| crystal | symmetry | case | functional | remark | result | experimental value |
|---|---|---|---|---|---|---|
| cubic Al3Pu | No. 221 | neutral antisite plutonium on the aluminum sublattice, 32-atom host supercell | r²SCAN | not the ground state | DOS near EF (about ±0.4 eV) 0.902 states/eV per atom; electron spin polarization in an energy window around EF 52.78 %; net spin magnetic moment per cell 48.41 μB; largest on-site spin moment 5.472 μB | - |
| Ba3ScHf2O9 | P-3m1 | neutral O vacancy (next to 1 Hf and 1 Sc), 30-atom cell | GGA-PBEsol | - | average displacement of first-nearest-neighbor atoms away from the defect site 0.195 Å; largest host-atom relaxation distance 0.307 Å | - |
| RhInO3 perovskite(001) | - | d_slab = 7.9 Å | HSE06 | - | surface energy σ 1.63 J/m² | - |
| Pb3O4 | Pbam | Ge substituting for Pb (site 2 of 2), 1 in 12 | optB88-vdW | doubtful: it includes the strain energy of another functional's geometry | substitutional energy 0.31 eV | - |
| NiHfAs2 | P4/nmm | (100) surface, 9.5 Å film | r2SCAN-L | doubtful: it includes the strain energy of another functional's geometry | surface energy σ 1.17 J/m² | - |
| rhombohedral Ga4PdIr2Ba | No. 166 | neutral palladium vacancy, 32-atom host supercell | r2SCAN+SOC | - | DOS near EF (about ±0.4 eV) 0.393 states/eV per atom | - |
| Ta2CN | P3m1 | (11-20) surface, 9.7 Å film | GGA-PBEsol | - | work function 4.00 eV | - |
| KScTl2I6 | R3 | Te substituting for I (site 1 of 2), 1 in 18 | GGA-PBEsol | - | net spin magnetic moment per cell 1 μB; largest on-site spin moment 0.335 μB | - |
| orthorhombic ordered Fe3Ga2Si1.5Ge2.5 | No. 38 | - | optPBE-vdW | doubtful: it includes the strain energy of another functional's geometry | energy relative to the composition-weighted average of Fe3Ga2Si4 and Fe3Ga2Ge4 in their Cmcm forms 13.56 meV atom⁻¹ | - |
| In2Ga3AlAs6 | Pmm2 | Se substituting for As (site 4 of 4), 1 in 12 | WC | doubtful: it includes the strain energy of another functional's geometry | substitutional energy -0.07 eV | - |
| tetragonal ZrFeMnSi2 | No. 119 | - | TM | - | DOS near EF (about ±0.4 eV) 0.602 states/eV per atom; electron spin polarization in an energy window around EF -18.18 %; largest on-site spin moment 2.415 μB | - |
| BaPbHf2O6 | Pmm2 | N substituting for O (site 4 of 4), 16.7% N | r²SCAN | - | net spin magnetic moment per cell 1 μB | - |
| Pt2CuAl2 | P4/mbm | Au substituting for Pt, 1 in 12 | HSE06 | doubtful: it includes the strain energy of another functional's geometry | substitutional energy 1.77 eV | - |
| orthorhombic CdCeCsSe3 | No. 63 | - | r²SCAN | - | calculated maximum gap around the Fermi energy 1.310 eV; calculated electronic gap between occupied and empty levels 0.979 eV | band gap = 2.4 eV (orthorhombic) |
| tetragonal Ir5W4Ta(110) | No. 123 | d_slab = 3.9 Å | r²SCAN | - | work function 4.59 eV | - |
| orthorhombic CrMg3N4 | No. 31 | oxygen dopant on a nitrogen site (site 2 of 3), 1 in every 16 substituted | r2SCAN+rVV10 | - | net spin magnetic moment per cell 1 μB; largest on-site spin moment 0.819 μB | - |